Calculated properties

gallium arsenide (GaAs), (H_{i}–Si_{As}) defect complex, charge 0, atom: As with 4 Ga at 2.41 to 2.47 Å, 3.2 Å from the defect; HSE06 ΔSCF on r2SCAN geometries (remark: such values missed their lab check; one k-point can split like atoms by about 0.3 eV); As 3d XPS chemical shift relative to the defect-free host 0.14 eV
silicon (Si), (C_{i}–As_{Si}) defect complex, charge +1, atom: As with 4 Si at 2.39 to 2.42 Å, part of the defect; HSE06 ΔSCF on r2SCAN geometries (remark: such values missed their lab check; one k-point can split like atoms by about 0.3 eV); As 3d core-level shift with respect to As_Si in the +1 charge state -0.27 eV